We ran r²SCAN shifted to the HSE06 gap on Ba5Zr2N6 in P-1 and found that its static refractive index n(0) is 2.47, its ε_inf is 6.11, its n(589 nm) is 2.68, its optical birefringence (λ → ∞) is 0.086, its optical birefringence at 589 nm is 0.117 and its E_onset (direct absorption, α = 1/μm) is 2.68 eV.
When AgBi2CuO2S2 in P-4m2, No. 115 is calculated with r²SCAN shifted to the HSE06 gap + spin-orbit coupling, the static refractive index n(0) is 3.16, the ε_inf is 10.0, the n(589 nm) is 4.01, the optical birefringence (λ → ∞) is 0.128, the optical birefringence at 589 nm is 0.189 and the E_onset (direct absorption, α = 1/μm) is 1.44 eV.
When SrCd2O3 in Immm, No. 71 is calculated with r²SCAN shifted to the HSE06 gap, the static refractive index n(0) is 2.12, the ε_inf is 4.49, the n(589 nm) is 2.22, the optical birefringence (λ → ∞) is 0.032, the optical birefringence at 589 nm is 0.033 and the E_onset (direct absorption, α = 1/μm) is 2.82 eV.
We ran r²SCAN shifted to the HSE06 gap on Fr2Zr(PO4)2 in P-3m1, No. 164 and found that its static refractive index n(0) is 1.65, its ε_inf is 2.71, its n(589 nm) is 1.67, its optical birefringence (λ → ∞) is 0.019, its optical birefringence at 589 nm is 0.021 and its Abbe's number is 52.
When EuBi2O4I in P4/mmm is calculated with r²SCAN shifted to the HSE06 gap, the static refractive index n(0) is 2.32, the ε_inf is 5.38, the n(589 nm) is 2.46, the optical birefringence (λ → ∞) is 0.092, the optical birefringence at 589 nm is 0.135 and the E_onset (direct absorption, α = 1/μm) is 2.20 eV.
When Fr2NaBiBr6 in Fm-3m, No. 225 is calculated with r²SCAN+rVV10 shifted to the HSE06 gap, the static refractive index n(0) is 1.94, the ε_inf is 3.76, the n(589 nm) is 2.01, the Abbe's number is 17, the E_onset (direct absorption, α = 1/μm) is 4.09 eV and the theoretical onset energy in excess of the band gap E_g is 0.23 eV.
When FrAs4O6At in P6/mmm is calculated with r²SCAN shifted to the HSE06 gap + spin-orbit coupling, the static refractive index n(0) is 2.13, the ε_inf is 4.55, the n(589 nm) is 2.25, the optical birefringence (λ → ∞) is 0.164, the optical birefringence at 589 nm is 0.210 and the Abbe's number is 12.
We ran r²SCAN shifted to the HSE06 gap on bismuth antimonate (BiSbO4) in Cmcm, No. 63 and found that its static refractive index n(0) is 2.12, its ε_inf is 4.51, its n(589 nm) is 2.18, its optical birefringence (λ → ∞) is 0.072, its optical birefringence at 589 nm is 0.081 and its Abbe's number is 27.
We ran r²SCAN+rVV10 shifted to the HSE06 gap on Cs2Hg2Te2S in C2/m, No. 12 and found that its static refractive index n(0) is 2.66, its ε_inf is 7.09, its n(589 nm) is 2.95, its optical birefringence (λ → ∞) is 0.411, its optical birefringence at 589 nm is 0.502 and its E_onset (direct absorption, α = 1/μm) is 1.61 eV.
When NaBaMoN3 in C2/c, No. 15 is calculated with r²SCAN shifted to the HSE06 gap, the static refractive index n(0) is 2.66, the ε_inf is 7.09, the n(589 nm) is 3.40, the optical birefringence (λ → ∞) is 0.479, the optical birefringence at 589 nm is 1.383 and the E_onset (direct absorption, α = 1/μm) is 2.07 eV.
When Ti2CoRhSb2 in Pm is calculated with r²SCAN shifted to the HSE06 gap, the static refractive index n(0) is 4.15, the ε_inf is 17.2, the n(589 nm) is 6.35, the optical birefringence (λ → ∞) is 0.035, the optical birefringence at 589 nm is 0.066 and the E_onset (direct absorption, α = 1/μm) is 1.78 eV.
When YAuSnTe3 in P21/m is calculated with r²SCAN+rVV10 shifted to the HSE06 gap, the static refractive index n(0) is 3.78, the ε_inf is 14.3, the n(589 nm) is 5.24, the optical birefringence (λ → ∞) is 0.486, the optical birefringence at 589 nm is 1.091 and the E_onset (direct absorption, α = 1/μm) is 1.38 eV.
When HfVI6 in P-31m, No. 162 is calculated with r²SCAN+U+rVV10 shifted to the HSE06 gap, the static refractive index n(0) is 2.29, the ε_inf is 5.22, the n(589 nm) is 2.50, the optical birefringence (λ → ∞) is 0.200, the optical birefringence at 589 nm is 0.410 and the E_onset (direct absorption, α = 1/μm) is 2.55 eV.
We ran r²SCAN+rVV10 shifted to the HSE06 gap on C14H12CuN4O4 in P21/c and found that its static refractive index n(0) is 1.75, its ε_inf is 3.07, its n(589 nm) is 1.79, its optical birefringence (λ → ∞) is 0.224, its optical birefringence at 589 nm is 0.248 and its Abbe's number is 29.
When LaFe2Br8 in Cm is calculated with r²SCAN+U+rVV10 shifted to the HSE06 gap, the static refractive index n(0) is 1.97, the ε_inf is 3.89, the n(589 nm) is 2.20, the optical birefringence (λ → ∞) is 0.116, the optical birefringence at 589 nm is 0.171 and the E_onset (direct absorption, α = 1/μm) is 1.77 eV.
When Ba4RhAsBr2 in P2/m, No. 10 is calculated with r²SCAN+rVV10 shifted to the HSE06 gap, the static refractive index n(0) is 2.73, the ε_inf is 7.46, the n(589 nm) is 3.59, the optical birefringence (λ → ∞) is 0.169, the optical birefringence at 589 nm is 0.581 and the E_onset (direct absorption, α = 1/μm) is 1.58 eV.
We ran r²SCAN shifted to the HSE06 gap + spin-orbit coupling on Bi4Ti3O12 in Aea2 and found that its static refractive index n(0) is 2.43, its ε_inf is 5.88, its n(589 nm) is 2.53, its optical birefringence (λ → ∞) is 0.068, its optical birefringence at 589 nm is 0.082 and its Abbe's number is 19. Measurements on Bi4Ti3O12 (phase not stated) find a refractive index of 2.59 (single crystal).
We ran r²SCAN+rVV10 shifted to the HSE06 gap on LiTc2Br8 in P1, No. 1 and found that its static refractive index n(0) is 2.54, its ε_inf is 6.46, its n(589 nm) is 2.47, its optical birefringence (λ → ∞) is 0.589, its optical birefringence at 589 nm is 0.887 and its E_onset (direct absorption, α = 1/μm) is 1.22 eV.
We ran r²SCAN shifted to the HSE06 gap on LiCu3O2 in Ibam, No. 72 and found that its static refractive index n(0) is 2.57, its ε_inf is 6.63, its n(589 nm) is 2.89, its optical birefringence (λ → ∞) is 0.159, its optical birefringence at 589 nm is 0.320 and its E_onset (direct absorption, α = 1/μm) is 2.20 eV.
When Fe5O4F8 in Cmmm, No. 65 is calculated with r²SCAN+U shifted to the HSE06 gap, the static refractive index n(0) is 2.04, the ε_inf is 4.14, the n(589 nm) is 2.28, the optical birefringence (λ → ∞) is 0.494, the optical birefringence at 589 nm is 0.810 and the E_onset (direct absorption, α = 1/μm) is 2.57 eV.
We ran r²SCAN+rVV10 shifted to the HSE06 gap on C16H22Cl6F2N2Sn in P-1 and found that its static refractive index n(0) is 1.73, its ε_inf is 2.98, its n(589 nm) is 1.76, its optical birefringence (λ → ∞) is 0.165, its optical birefringence at 589 nm is 0.185 and its Abbe's number is 29.
When RbK2ZnH5 in I4/mcm is calculated with r²SCAN shifted to the HSE06 gap, the static refractive index n(0) is 1.68, the ε_inf is 2.82, the n(589 nm) is 1.72, the optical birefringence (λ → ∞) is 0.020, the optical birefringence at 589 nm is 0.022 and the Abbe's number is 24.
When lanthanum diphosphide (LaP2) in P21/c, No. 14 is calculated with r²SCAN shifted to the HSE06 gap, the static refractive index n(0) is 3.64, the ε_inf is 13.3, the n(589 nm) is 4.22, the optical birefringence (λ → ∞) is 0.253, the optical birefringence at 589 nm is 0.546 and the E_onset (direct absorption, α = 1/μm) is 1.42 eV.
When K2LiMnH6 in P-3m1 is calculated with r²SCAN shifted to the HSE06 gap, the static refractive index n(0) is 1.65, the ε_inf is 2.73, the n(589 nm) is 1.68, the optical birefringence (λ → ∞) is 0.041, the optical birefringence at 589 nm is 0.043 and the Abbe's number is 25.
We ran r²SCAN+rVV10 shifted to the HSE06 gap on BaCaAgBi in F-43m, No. 216 and found that its static refractive index n(0) is 6.34, its ε_inf is 40.1, its n(589 nm) is 3.15, its E_onset (direct absorption, α = 1/μm) is 0.61 eV, its theoretical onset energy in excess of the band gap E_g is 0.43 eV and its E_onset (direct absorption, α = 10/μm) is 0.62 eV.
When Ba2ScCl7 in P21 is calculated with r²SCAN+rVV10 shifted to the HSE06 gap, the static refractive index n(0) is 1.79, the ε_inf is 3.22, the n(589 nm) is 1.82, the optical birefringence (λ → ∞) is 0.023, the optical birefringence at 589 nm is 0.025 and the Abbe's number is 38.
We ran r²SCAN shifted to the HSE06 gap on Ba2CmSbO6 in R-3, No. 148 and found that its static refractive index n(0) is 1.97, its ε_inf is 3.88, its n(589 nm) is 2.00, its optical birefringence (λ → ∞) is 0.011, its optical birefringence at 589 nm is 0.012 and its Abbe's number is 40.
We ran r²SCAN+rVV10 shifted to the HSE06 gap on BaGaAlS4 in P4/nbm, No. 125 and found that its static refractive index n(0) is 2.12, its ε_inf is 4.50, its n(589 nm) is 2.19, its optical birefringence (λ → ∞) is 0.078, its optical birefringence at 589 nm is 0.088 and its Abbe's number is 23.
We ran r²SCAN+U shifted to the HSE06 gap on NiCoSnF6 in P312 and found that its static refractive index n(0) is 1.67, its ε_inf is 2.79, its n(589 nm) is 1.70, its optical birefringence (λ → ∞) is 0.004, its optical birefringence at 589 nm is 0.004 and its Abbe's number is 31.
When C4H32N2O20P4Zn in P-1 is calculated with r²SCAN+rVV10 shifted to the HSE06 gap, the static refractive index n(0) is 1.54, the ε_inf is 2.39, the n(589 nm) is 1.55, the optical birefringence (λ → ∞) is 0.036, the optical birefringence at 589 nm is 0.036 and the Abbe's number is 78.
When Li7Nb8O24 in P1, No. 1 is calculated with r²SCAN shifted to the HSE06 gap, the static refractive index n(0) is 2.18, the ε_inf is 4.75, the n(589 nm) is 2.29, the optical birefringence (λ → ∞) is 0.068, the optical birefringence at 589 nm is 0.096 and the E_onset (direct absorption, α = 1/μm) is 2.39 eV.
We ran r²SCAN+U shifted to the HSE06 gap on RbFeCrF6 in C2, No. 5 and found that its static refractive index n(0) is 1.46, its ε_inf is 2.12, its n(589 nm) is 1.47, its optical birefringence (λ → ∞) is 0.017, its optical birefringence at 589 nm is 0.020 and its Abbe's number is 57.